Calculated properties

Crystal & Symmetry & Case & Method & Remark & E_vac − E_CBM [eV] \\
\hline
Be1 Se4 Zn3(100) slab & I-42m, no. 121 & 13.8 Å thick film & HSEsol & - & 4.8 \\
F6 In1 Ni1(10-10) slab & R-3, no. 148 & 7.3 Å thick film & DFT-HSE06 & doubtful: this k-mesh is coarse for a metal & 8.0 \\
ZrHgS2 & R-3m & (11-20) surface, 3.6 Å film & DFT-HSE06 & - & 4.4 \\
Zn5S4Te & I-4 & (100) surface, 17.4 Å film & DFT-r2SCAN & - & 3.9 \\
MgTiN2 & R-3m & (11-20) surface, 4.5 Å film & HISS & - & 3.1 \\
Pb5 S2 Se1 Te2(010) slab & Imm2, no. 44 & 9.3 Å thick film & HSEsol & - & 3.6 \\
Pt1 S1 Se3 Zr1 & Pm, no. 6 & 2D slab, 1-layer-thick film & MS1 & doubtful & 4.6 \\
Cd4 Mn1 S4 Se1(100) slab & I-4, no. 82 & 18.3 Å thick film & HISS & - & 4.5 \\
Mn2 O6 Ti1(10-10) slab & P-31m, no. 162 & 12.4 Å thick film & DFT-r2SCAN & not the ground state & 5.4 \\
Au1 Cs1 Se2 Te1(001) slab & C2/c, no. 15 & 3.6 Å thick film & DFT-r2SCAN & - & 3.0 \\
lithium azide (LiN3) & - & (010)-oriented surface, 11.5 Å thick film & HISS & - & 1.4 \\
NbO2 & P-1 & (010) surface, 8.6 Å film & DFT-HSE06 & doubtful & 4.4 \\